RPBE gives tetragonal Al₂AsP (space group P-4m2) (remark: doubtful: it includes the strain energy of another functional's geometry) an excess enthalpy over a mechanical mixture of F-43m AlP and F-43m AlAs of 9.048 meV/atom.